First-principles data

Compound; Case; Functional; Remark; Result
amorphous SiO2 with a surface OH density of 4.1 nm⁻²; O atom (bonded to C and Ti, and to Si of the surface) of intact adsorbed Ti(OMe)4, coverage = 0.69/nm2; r2SCAN ΔSCF on r2SCAN+rVV10 geometries; "its lab check passed, but had no case like this; one small patch, and a learned potential made the glass; the surface is metastable, as it has a lower form"; "core-level O 1s binding energy (from the vacuum level of the adsorbate-free surface, calibrated to one measured line) 538.45 eV; core-level O 1s binding-energy shift (relative to the substrate's own line) 0.24 eV; initial-state part of the O 1s shift (relative to the substrate's own line) 0.51 eV; final-state (screening) part of the O 1s shift (relative to the substrate's own line) -0.27 eV"
hydroxylated (-111) surface of monoclinic HfO2 with 2.3 terminal and 2.3 bridging OH groups per nm²; "O atom (in C5H6HfO; bonded to H and Hf, and to Hf of the surface) of the adsorbed product of the step (O)2Hf(C5H5)(NMe2)* + H2O → (O)2Hf(C5H5)(OH)* + HNMe2 (earlier: HfCp(NMe2)3 binds at O-H and loses NMe2 as HNMe2, then the grafted group loses NMe2 as HNMe2 to another O-H), coverage = 0.76/nm2"; PBEsol ΔSCF on r2SCAN+rVV10 geometries; "its lab check passed, but had no case like this; the product may have lower forms"; "core-level O 1s binding energy (from the vacuum level of the adsorbate-free surface, calibrated to one measured line) 536.56 eV; core-level O 1s binding-energy shift (relative to the substrate's own line) 1.22 eV"